| formula | space group | system | functional | remark | surface energy [J/m2] |
|---|---|---|---|---|---|
| In3B2PAs4(100) surface | Imm2 | d_slab = 3.8 Å | mBEEF | doubtful: it includes the strain energy of another functional's geometry | 0.3 |
| TiNb2(101) surface | I4/mmm | d_slab = 12.4 Å | DFT-r2SCAN | - | 2.1 |
| ordered Mg0.25Cd0.25Hg0.5Te(11-20) surface | R3m | d_slab = 6.9 Å | DFT-PBEsol | - | 0.3 |
| Au5Zn2Al2 | C2/m | (001) surface, 5.2 Å film | HSE12s | doubtful: it includes the strain energy of another functional's geometry | 0.6 |
| Y3AgAl3Ge2(10-10) surface | P-62m | d_slab = 6.0 Å | DFT-r2SCAN | - | 1.1 |
| Ba2MgAl2As4(010) surface | C2/m | d_slab = 4.0 Å | r2SCAN+rVV10 | - | 0.7 |
| RhPtPd4(001) surface | C2/m | d_slab = 12.6 Å | r2SCAN+SOC | doubtful: it includes the strain energy of another functional's geometry | 2.2 |
| BeCdSn2As4(100) surface | I-4 | d_slab = 8.7 Å | DFT-PBEsol | - | 0.8 |
| ScWN3(010) surface | P21/m | d_slab = 6.9 Å | MACE-MPA-0 (machine-learned potential) | - | 1.1 |
| TlCdCrCl6 | P312 | (11-20) surface, 13.0 Å film | DFT-r2SCAN | - | 0.3 |
| Pd2Ni2AgIn5 | P3m1 | (11-20) surface, 8.8 Å film | r2SCAN+rVV10 | - | 1.2 |
| Mg2C | Fm-3m | (110) surface, 15.3 Å film | SCAN | doubtful: it includes the strain energy of another functional's geometry | 1.5 |